Calculated properties

| compound | space group | system | method | remark | result |
|---|---|---|---|---|---|
| CaIr2GaSi | P4/nmm | - | PBEsol | - | enthalpy of formation -0.8 eV per atom |
| CaMnF6 | Fm-3m | - | MS-B86bl | - | maximum atom-resolved spin moment 2.711 Bohr magnetons |
| HfNiGe(0 1 0) slab | No. 62 | film thickness 9.6 Å | LDA | - | electronic DOS in a window of about ±0.2 eV centered on the Fermi energy 0.728 states/eV per atom |
| HfGe2 | P6222 | (0001) surface, 11.6 Å film | r2SCAN | - | average nearest-neighbor distance ⟨dNN⟩ 2.739 angstrom; film thickness (nucleus to nucleus) 9.377 angstrom; shortest interatomic distance 2.721 angstrom |
| Cr4Al(1 1 0) slab | No. 87 | film thickness 4.5 Å | PBEsol | doubtful | electronic DOS in a window of about ±0.2 eV centered on the Fermi energy 0.858 states/eV per atom; electron spin polarization in an energy window around EF -22.52 %; maximum atom-resolved spin moment 1.161 Bohr magnetons |
| Hf2Pt3Se5Te5 | No. 1 | Va_{Te}^{×} (site 2 of 5), 30-site supercell | rVV10 | - | electronic DOS in a window of about ±0.4 eV centered on the Fermi energy 0.294 states/eV per atom |
| CaPt2AlSi(1 0 0) slab | No. 129 | film thickness 12.4 Å | optB88-vdW | - | electronic DOS in a window of about ±0.2 eV centered on the Fermi energy 0.493 states/eV per atom |
| ordered Hg0.75Cd0.25Te | No. 7 | - | HSE06 | - | calculated bandgap energy 0.2 eV |